{"compound": "Ca4SnGeTe6", "space_group": "#12", "method": "HSE06", "density [g/cm³]": 4.886, "mean distance to the nearest neighbour [Å]": 3.109, "lattice constant a [Å]": 7.732, "lattice constant b [Å]": 13.46, "lattice constant c [Å]": 7.727, "β of the conventional cell [°]": 109.2}
{"compound": "Cr4BC", "space_group": "#97", "method": "r2SCAN", "density [g/cm³]": 7.103, "mean distance to the nearest neighbour [Å]": 2.147, "mean distance from B to its 10 nearest neighbours [Å]": 2.150, "mean distance from C to its 10 nearest neighbours [Å]": 2.150}
{"compound": "BiAl3O6", "space_group": "#5", "method": "PBEsol", "density [g/cm³]": 4.636, "mean distance to the nearest neighbour [Å]": 1.775, "lattice constant a [Å]": 9.119, "lattice constant b [Å]": 4.496, "lattice constant c [Å]": 6.912, "β of the conventional cell [°]": 102.7}
{"compound": "Mo2Ir3Si4", "space_group": "#44", "method": "r2SCAN", "density [g/cm³]": 10.07, "mean distance to the nearest neighbour [Å]": 2.483, "lattice constant a [Å]": 4.089, "lattice constant b [Å]": 12.26, "lattice constant c [Å]": 5.795, "mean distance from Ir to its 8 nearest neighbours [Å]": 2.505}